Computed values

Bi2FeAlO6 (R3), +3% uniaxial strain along [0001], other dimensions held by PW91 -> magnetic moment per atom 0.50 μ_B/atom
cubic Ba2SbVO6 (Fm-3m) by LAK -> magnetic moment per atom 0.20 μ_B/atom
MgZnFe2F10 (C2) by DFT (PBEsol) (remark: not the ground state) -> magnetic moment per atom 0.71 μ_B/atom
rhombohedral AgCrS2 (R3m), +2% uniaxial strain along [0001], other dimensions held by DFT (PBE) -> magnetic moment per atom 0.75 μ_B/atom
orthorhombic Co2FeAl (Cmcm) by DFT-LDA -> magnetic moment per atom 1.24 μ_B/atom [experimental value: Co2FeAl (L2_1, Fm-3m): saturation moment per atom 1.32 μB (4 K)]
MnPd2 (Pnma) by DFT (PBE) -> magnetic moment per atom 0.00 μ_B/atom
Ba2SnRuO6 (Fm-3m) by DFT (r2SCAN) -> magnetic moment per atom 0.21 μ_B/atom
Sr2Mn2O5 (P4/mmm), started as Cmmm by SCAN (remark: not the ground state) -> magnetic moment per atom 0.76 μ_B/atom
MoVS3Se (P3m1), +1.5% uniaxial strain along [1-100] by PBE+D3(BJ) -> magnetic moment per atom 0.14 μ_B/atom
tetragonal FePd2PtNi4 (P4mm), on the lattice of FeCo2PtNi4 by DFT (PBE) -> magnetic moment per atom 0.75 μ_B/atom
orthorhombic MnFe2Co8Ni (Cmm2), -3.6% biaxial strain in the (001) plane by DFT (PBE) -> magnetic moment per atom 1.75 μ_B/atom
tetragonal ordered Sr0.5Ca0.5MnO3 (P4/mmm) by DFT (r2SCAN) (remark: not the ground state) -> magnetic moment per atom 0.61 μ_B/atom